First-principles data

At the r2SCAN+rVV10 level, SiMe3(NMe2) adsorbed on AlN(0001), with OH on three in four of the top Al atoms and H2O on the rest (coverage 1.00 per nm², intact) (remark: the slab has an unscreened polarization field; the surface is metastable, as it has a lower form) shows a surface deformation energy of 0.07 eV, an adsorbate preparation energy of 0.06 eV, an interaction energy between the deformed adsorbate and the deformed surface of -0.82 eV and a nonlocal correlation contribution to the adsorption energy (dispersion) of -0.41 eV.

At the r2SCAN+rVV10 level, CoCp2 adsorbed on Si0.5Ge0.5(100), with OH on each dimer's Si and H on its Ge, on alternate sides of the row (coverage 0.82 per nm², intact) (remark: one random arrangement of the alloy) shows a surface deformation energy of 0.08 eV, an adsorbate preparation energy of 0.02 eV, an interaction energy between the deformed adsorbate and the deformed surface of -0.87 eV and a nonlocal correlation contribution to the adsorption energy (dispersion) of -0.42 eV.

At the r2SCAN+rVV10 level, MgCp2 adsorbed on bare monoclinic HfO2(-111) (coverage 0.76 per nm², intact) (remark: partly dissociated, with a bond stretched by over 18%) shows a surface deformation energy of 1.74 eV, an adsorbate preparation energy of 3.37 eV, an interaction energy between the deformed adsorbate and the deformed surface of -7.67 eV and a nonlocal correlation contribution to the adsorption energy (dispersion) of -0.90 eV.

According to r2SCAN+rVV10, octafluorocyclobutane adsorbed on amorphous Al2O3 with 7.2 F per nm² (coverage 0.90 per nm², intact) (remark: one small patch, and a learned potential made the glass; the surface is metastable, as it has a lower form) has a surface deformation energy of 0.06 eV, an adsorbate preparation energy of 0.04 eV, an interaction energy between the deformed adsorbate and the deformed surface of -0.70 eV and a nonlocal correlation contribution to the adsorption energy (dispersion) of -0.32 eV.

According to r2SCAN+rVV10, InMe3 adsorbed on bare 4H-SiC(11-20) (adsorbed as the whole molecule, 0.93 per square nanometre) (remark: partly dissociated, with a bond stretched by over 18%; at best metastable, as a reacted form is lower in r2SCAN+rVV10) has a surface deformation energy of 1.52 eV, an adsorbate preparation energy of 6.03 eV, an interaction energy between the deformed adsorbate and the deformed surface of -10.63 eV and a nonlocal correlation contribution to the adsorption energy (dispersion) of -0.50 eV.

At the r2SCAN+rVV10 level, acetic acid adsorbed on clean Re(0001) (adsorbed as the whole molecule, 0.95 per square nanometre) (remark: at best metastable, as a reacted form is lower in r2SCAN+rVV10) shows a surface deformation energy of 0.09 eV, an adsorbate preparation energy of 0.14 eV, an interaction energy between the deformed adsorbate and the deformed surface of -1.34 eV and a nonlocal correlation contribution to the adsorption energy (dispersion) of -0.31 eV.

At the r2SCAN+rVV10 level, SiMe3(NMe2) adsorbed on diamond(111), with one H on each top C atom (adsorbed as the whole molecule, 1.14 per square nanometre) shows a surface deformation energy of 0.00 eV, an adsorbate preparation energy of 0.01 eV, an interaction energy between the deformed adsorbate and the deformed surface of -0.51 eV and a nonlocal correlation contribution to the adsorption energy (dispersion) of -0.42 eV.

At the r2SCAN+rVV10 level, HBr on the (001) face of fluorinated monoclinic ZrO₂ with 7.5 bridging F/nm² (adsorbed as the whole molecule, 0.93 per square nanometre) (remark: at best metastable, as a reacted form is lower in r2SCAN+rVV10) shows a surface deformation energy of 0.07 eV, an adsorbate preparation energy of 0.00 eV, an interaction energy between the deformed adsorbate and the deformed surface of -0.65 eV, a nonlocal correlation contribution to the adsorption energy (dispersion) of -0.18 eV, a ΔE_ZPE on adsorption of 0.04 eV and a top harmonic vibrational wavenumber of the adsorbate of 2549 cm⁻¹.

At the r2SCAN+rVV10 level, adsorbed TaCl₅ on bare Ni(111) (adsorbed as the whole molecule, 1.20 per square nanometre) shows a surface deformation energy of 0.26 eV, an adsorbate preparation energy of 2.30 eV, an interaction energy between the deformed adsorbate and the deformed surface of -5.61 eV, a nonlocal correlation contribution to the adsorption energy (dispersion) of -0.90 eV, a ΔE_ZPE on adsorption of 0.00 eV and a top harmonic vibrational wavenumber of the adsorbate of 340 cm⁻¹.

According to r2SCAN+rVV10, SiHCl3 adsorbed on bare Pt(111) (coverage 0.94 per nm², intact) (remark: at best metastable, as a reacted form is lower in r2SCAN+rVV10) has a surface deformation energy of 0.00 eV, an adsorbate preparation energy of 0.00 eV, an interaction energy between the deformed adsorbate and the deformed surface of -0.69 eV, a nonlocal correlation contribution to the adsorption energy (dispersion) of -0.47 eV, a ΔE_ZPE on adsorption of 0.01 eV and a top harmonic vibrational wavenumber of the adsorbate of 2298 cm⁻¹.

At the r2SCAN+rVV10 level, GeH4 adsorbed on W(110), with half a layer of O in threefold hollows (2×1) (coverage 0.88 per nm², intact) (remark: at best metastable, as a reacted form is lower in r2SCAN+rVV10) shows a surface deformation energy of 0.11 eV, an adsorbate preparation energy of 0.11 eV, an interaction energy between the deformed adsorbate and the deformed surface of -0.64 eV, a nonlocal correlation contribution to the adsorption energy (dispersion) of -0.26 eV, a ΔE_ZPE on adsorption of 0.02 eV and a top harmonic vibrational wavenumber of the adsorbate of 2193 cm⁻¹.

At the r2SCAN+rVV10 level, SiMe3(NHSiMe3) adsorbed on bare rutile TiO2(110) (adsorbed as the whole molecule, 0.87 per square nanometre) shows a surface deformation energy of 0.36 eV, an adsorbate preparation energy of 0.55 eV, an interaction energy between the deformed adsorbate and the deformed surface of -2.29 eV and a nonlocal correlation contribution to the adsorption energy (dispersion) of -0.79 eV.

According to r2SCAN+rVV10, aniline adsorbed on Si(100)-(2×1), with one Br on each dimer atom (coverage 0.85 per nm², intact) has a surface deformation energy of 0.01 eV, an adsorbate preparation energy of 0.01 eV, an interaction energy between the deformed adsorbate and the deformed surface of -0.49 eV and a nonlocal correlation contribution to the adsorption energy (dispersion) of -0.27 eV.

According to r2SCAN+rVV10, NH2 adsorbed on bare tetragonal SrTiO3(001), SrO-ended (coverage 0.83 per nm², intact) (remark: the real surface's reconstruction is left out) has a surface deformation energy of 0.12 eV, an adsorbate preparation energy of 0.01 eV, an interaction energy between the deformed adsorbate and the deformed surface of -0.84 eV, a nonlocal correlation contribution to the adsorption energy (dispersion) of -0.10 eV, a ΔE_ZPE on adsorption of 0.10 eV and a top harmonic vibrational wavenumber of the adsorbate of 3524 cm⁻¹.

According to r2SCAN+rVV10, Si(CH3)3Cl/ZrN(100) (clean surface) (adsorbed as the whole molecule, 0.73 per square nanometre) (remark: the program warned about an electronic state; at best metastable, as a reacted form is lower in r2SCAN+rVV10) has a surface deformation energy of 0.02 eV, an adsorbate preparation energy of 0.09 eV, an interaction energy between the deformed adsorbate and the deformed surface of -0.95 eV and a nonlocal correlation contribution to the adsorption energy (dispersion) of -0.44 eV.

According to r2SCAN+rVV10, Sn(NMe2)4 adsorbed on bare θ-TaN(0001), ending in Ta (adsorbed as the whole molecule, 1.12 per square nanometre) (remark: the surface is metastable, as it has a lower form; at best metastable, as a reacted form is lower in r2SCAN+rVV10) has a surface deformation energy of 0.04 eV, an adsorbate preparation energy of 0.29 eV, an interaction energy between the deformed adsorbate and the deformed surface of -1.57 eV and a nonlocal correlation contribution to the adsorption energy (dispersion) of -0.87 eV.